First-principles data

Formula, Space group, Case, Functional, Remark, Result
CuAl₃As₂Se₂, P4̄m2, -, r²SCAN, -, ordinary index of refraction no (E ⊥ c) 2.743; refractive index for light polarized along the c axis 2.776
palladium bismuth sulfide Pd₃Bi₂S₂, I2₁3, hole transport, r²SCAN with spin–orbit coupling, "The undoped crystal's own electrons and holes change the coefficient by 10 μV/K or more up to 10²¹ per cm³ at 300 K, up to 10²¹ at 600 K and up to 10²¹ at 900 K, and the second set's often at heavier doping and lower temperature too. Those values, of which some even have their sign reversed, hang on the overlap, and on giving electrons and holes the same relaxation time. r2SCAN can close a real gap", "S (300 K, doping 1e+18 cm⁻³) -2 μV K⁻¹; S (300 K, doping 1e+19 cm⁻³) -2 μV K⁻¹; S (300 K, doping 1e+20 cm⁻³) -2 μV K⁻¹; S (300 K, doping 1e+21 cm⁻³) 0 μV K⁻¹"
Ti₃GeO₈, C222, hole transport, HSE06 with spin–orbit coupling, -, maximum power factor divided by relaxation time at 300 K 14 ×10¹⁰ W/(m K² s); maximum power factor divided by relaxation time at 600 K 37 ×10¹⁰ W/(m K² s); maximum power factor divided by relaxation time at 900 K 54 ×10¹⁰ W/(m K² s)
titanium silicide Ti₂Si, I4/mcm, -, r²SCAN, -, root-mean-square displacement of titanium along the c axis at 298 K 0.064 Å; rms thermal displacement of Ti atoms normal to the c axis at 298 K 0.062 Å; root-mean-square displacement of silicon along the c axis at 298 K 0.057 Å; rms thermal displacement of Si atoms normal to the c axis at 298 K 0.064 Å
Rb₂CuCl₄ (rubidium tetrachlorocuprate), Cmce, at 300 K, r²SCAN+rVV10, -, median MFP of heat-carrying phonons 12 nm; v_median of heat-carrying phonons 1.9 km/s; median lifetime of the phonons responsible for heat conduction 6.3 ps
Aurivillius-phase strontium bismuth niobate, Cmc2₁, -, r²SCAN, -, frequency of the highest polar LO mode 885 cm^-1
Al₂Ge₂O₇, P2₁/c, -, r²SCAN, -, ΔEf -2.43 eV atom⁻¹
SmAlO3, Pnma, -, r²SCAN, -, mean on-site interatomic force constant (IFC) for Sm 226 N/m; mean on-site interatomic force constant (IFC) for Al 328 N/m; mean on-site interatomic force constant (IFC) for O 226 N/m